DFT results

We ran strained cells' stresses (r²SCAN+rVV10) on NaCd$_{4}$P$_{3}$ [R$\bar{3}$m] and found that its longitudinal modulus, as AMSET was given it is 84 GPa.